Simulation summary

Task: estimate the LDA result for a Sb dopant on a Te site (Sb_{Te}) in Cd2HgSe2Te [P3m1, trigonal] (1 of 4 replaced) (remark: doubtful).
Answer: total spin moment per cell 0.004 μB and max. atomic spin moment ms 0.000 μB

Q: What does PBEsol give for a S dopant on a P site (S_{P}) (site 3 of 4) in InAl6P4As3 [R3m, rhombohedral] (1 of 12 replaced) (remark: doubtful: it relaxed to a cell whose proportions differ from the given one's by over 8%)?
A: The total spin moment per cell is 0.369 μB and the max. atomic spin moment ms is 0.013 μB.

Task: estimate the r2SCAN result for a neutral Mg vacancy in MgV2HfO6 [R3] (40-atom cell).
Answer: total spin moment per cell 14 μB and max. atomic spin moment ms 1.639 μB

Q: What does BLYP give for Pb substituting for P in ZrP2S6 [P42/m] (1 in 8)?
A: The total spin moment per cell is 0.999 μB and the max. atomic spin moment ms is 0.263 μB.